DFT results

formula & space group & system & theory & remark & ¹³⁹La Fermi contact hyperfine coupling [MHz] & lanthanum-139 axial hyperfine parameter b (with A∥ = a + 2b) [MHz] \\
\hline
hexagonal lanthanum oxide & P$\bar{3}$m1 & defect pair of aluminum replacing lanthanum and nitrogen replacing oxygen (Al$_\text{La}$–N$_\text{O}$), charge +2, spin 1/2, on the O site with 4 La at a mean 2.39 Å, about C1 symmetry, nucleus: La with 7 O at 2.32 to 2.78 Å, 3.54 Å from the atom with the most spin & PBEsol on HSE06 geometries & the isotropic part lacks core polarization & 11.7 & 4.94 \\